crystal & symmetry & functional & ε$_1$ at 633 nm & imaginary relative permittivity (2nk) at 633 nm \\
\hline
CaAu$_2$Zn$_2$In & No. 164 & r2SCAN & -12 & 18 \\
Tl$_8$HgS$_4$ & No. 166 & r²SCAN+rVV10 & 11 & 13 \\
Sc$_3$ZrAs$_4$ & No. 65 & r2SCAN & 10 & 11 \\
Eu$_2$PBr & No. 166 & r²SCAN+rVV10 & 5.8 & 2.8 \\
Sc$_5$Mg$_4$Al & No. 123 & r2SCAN & -3.5 & 19 \\
Y$_3$Au$_4$Ge$_2$Si$_2$ & No. 71 & r2SCAN & 8.9 & 21 \\
Sr$_2$PtAl$_3$ & No. 194 & r2SCAN & 3.2 & 18 \\
Y$_3$Ir$_2$ & No. 148 & r2SCAN & 3.7 & 24 \\